{"formula": "bare Al(111)", "case": "ordered monolayer of the thiol C12H26S (R-SH → RS* + ½ H2, R = dodecyl), 4.15 molecules per nm², 2 per cell", "xc": "rev-vdW-DF2", "number of gauche bonds in the tails [per cell]": 0, "mean number of bonds to the surface [per molecule]": 2, "mean bond length from the molecule's S to the surface's Al [Å]": 2.46}
{"formula": "clean Ti(0001)", "case": "surface Ti atom (bonded to 9 Ti, and to 2 Cl of the adsorbate; 0.1 Å above the adsorbate-free surface's top heavy atom; one of 2 alike) beside the adsorbed product of the step MoCl5 → MoCl4* + Cl*, adsorption density 0.84 nm⁻²", "xc": "PBEsol ΔSCF on r²SCAN+rVV10 geometries", "remark": "its lab check passed, but had no case like this; the product may have lower forms", "core-level Ti 2p3/2 binding energy (from the Fermi level, calibrated to one measured line) [eV]": 453.86, "core-level Ti 2p3/2 binding-energy shift (relative to the substrate's own line) [eV]": 0.13}
{"formula": "aqueous oxidation of the Si-Sb bond of SiH2(OH)-SbH2 (a cluster model of antimony-doped silicon) by ClO⁻", "case": "3 additional explicit water molecules, 1 M etchant, stepwise oxidation, alternative to the lowest pathway found", "xc": "ωB97M-V/SMD//B3LYP-D4", "remark": "this method missed its lab check; only the oxidant's O transfer was searched, and its Cl transfer may be much faster", "Gibbs energy barrier at 25 °C (largest rise from the reactants or any minimum reached first) [kJ/mol]": 35.7}
{"formula": "reaction of Sn(CH3)3Cl with HCl to form Sn(CH3)2Cl2 and CH4 in the gas phase", "xc": "ωB97X-D3(BJ)", "Sn-Cl distance (new bond in the first product) [Å]": 2.32, "Sn-Cl Mayer bond order (new bond in the first product)": 0.96, "Hirshfeld charge on the Sn in the first product [e]": 0.55, "H-C distance (new bond in the second product) [Å]": 1.10, "H-C Mayer bond order (new bond in the second product)": 1.00}